wurtzite gallium nitride (space group No. 186), pair made of a vacant nitrogen site and an iron-on-gallium substitution, charge +3, spin 5/2, about C3v symmetry, nucleus: Ga with 4 N at 1.91 to 2.00 Å and 1 Fe at 2.71 Å, 2.71 Å from the atom with the most spin, mean of 3 alike by r²SCAN on HSE06 geometries (remark: the sign means little, as η is near 1) -> e²qQ/h for ⁶⁹Ga 22.5 MHz